amorphous mixed oxide of indium, gallium and zinc in the atomic proportions 3:1:2, O atom (bonded to 1 Ga and 2 Zn; to 1 In, 1 Ga and 2 Zn without the defect; 3.15 Å from the defect) at an O vacancy (charge +2; the missing O was bonded to 1 In, 1 Ga and 2 Zn; nearest metals Zn at 2.6 Å, Zn at 2.9 Å, Ga at 3.1 Å, In at 3.1 Å and In at 3.4 Å) by LAK on r2SCAN geometries (remark: such values missed their lab check; a learned potential made the glass; includes a lasting rearrangement of the glass) => NQCC C_Q for ¹⁷O 4.36 MHz
gaseous TiCl2(OH), name: dichloro(hydroxo)titanium by ωB97X-D3(BJ) => zero-point energy 0.405 eV, ω<sub>min</sub> (harmonic) 93 cm⁻¹, maximum harmonic vibrational wavenumber 3986 cm⁻¹
amorphous Al<sub>2</sub>O<sub>3</sub> substrate (OH coverage 7.2 nm⁻²) on which Mo(C<sub>6</sub>H<sub>6</sub>)<sub>2</sub> has reacted to give surface-bound Mo(C<sub>6</sub>H<sub>6</sub>) and free C<sub>6</sub>H<sub>6</sub>, reaction Mo(C6H6)* + H2 → Mo(H2)* + C6H6 (with the co-reactant's H-H bond parted), 1.11 nm² cell, gas at 10 Pa by transition-state theory on rev-vdW-DF2//r2SCAN+rVV10 (remark: not checked against measurements; a higher saddle may lie on the way; a lower path may exist; a spin crossing wasn't calculated; an upper limit; its electronic state is in doubt; one patch of a glass that a learned potential made; the adsorbed product is no minimum; the precursor's own reaction is doubtful; the products lie above the transition state; the slab has a lower form) => log10(r<sub>net</sub> / s⁻¹) per site at 150 °C, competing reactions neglected -11.2, log10(r<sub>net</sub> / s⁻¹) per site at 250 °C, competing reactions neglected -7.6, log10(r<sub>net</sub> / s⁻¹) per site at 350 °C, competing reactions neglected -5.1, log10(r<sub>net</sub> / s⁻¹) per site at 450 °C, competing reactions neglected -3.4
the gas-phase ligand exchange WCl6 + SiH2I2 → WCl5I + SiH2ClI by transition-state theory with Eckart tunneling on ωB97M-V//ωB97X-D3(BJ) (remark: not checked against measurements) => high-pressure-limit log₁₀(reaction efficiency per collision) at 100 °C -24.8, high-pressure-limit log₁₀(reaction efficiency per collision) at 200 °C -20.8, high-pressure-limit log₁₀(reaction efficiency per collision) at 300 °C -18.1, high-pressure-limit log₁₀(reaction efficiency per collision) at 400 °C -16.2
CuAl in C2/m, (201) face, outer planes as cut: Al/Al/AlCu/Cu3 at depths of 0.0/0.7/0.8/1.5 Å, axes: 12.1 × 4.1 × 6.9 Å by RPBE//rev-vdW-DF2 (remark: not checked against measurements) => electron work function 4.34 eV
polar orthorhombic (Pca21) ZrO<sub>2</sub> with Nd on 6.25% of the cation sites and compensating vacancies on 1.56% of the O sites, stress-free, one quasi-random Zr30Nd2O63 cell by r2SCAN+rVV10 (remark: not checked against measurements) => a 5.295 angstrom, b-axis lattice constant 5.083 angstrom, lattice constant c 5.121 angstrom
a shorted capacitor of polar (Pca21) Hf0.5Zr0.5O2 (001) between W(110) electrodes, 8 cation planes thick, ordered alloy, bcc W strained to fit the film, abrupt single-domain model, polarization counted from cubic fluorite, with 1/2 F added for each outermost cation at its top interface, polarized away from the top interface by TASK on r2SCAN+rVV10 geometries (remark: not checked against measurements) => through-thickness electric field in the film (positive along P, negative against it) 2.7 MV/cm
Mo_6/1T-HfS<sub>2</sub> (monolayer), lowest form found, unreacted with the surface by r2SCAN+rVV10 (remark: this method missed its lab check; rests on an intact structure that is metastable against reacting with the surface) => per-atom dissociation energy of the supported cluster into isolated adatoms 0.53 eV, E<sub>detach</sub> (one atom to an isolated adatom) 1.17 eV, E<sub>form</sub> per atom (vs. bulk metal) 2.38 eV, per-atom atomisation energy of the adsorbed cluster into gas-phase atoms, leaving the clean slab 3.60 eV, splitting energy into 4-atom + 2-atom adsorbed clusters 2.08 eV, splitting energy into 3-atom + 3-atom adsorbed clusters 2.68 eV